Simulation summary

r2SCAN meta-GGA gives NaSe3 (space group No. 44) a lowest zone-center optical phonon frequency (negative if imaginary) of 65.27 cm-1.

GGA-PBEsol predicts that Au6AgPd (space group No. 65) (on the lattice of Au6LiAg) (remark: without LO-TO splitting) has a highest Γ-point phonon frequency of 176 cm-1.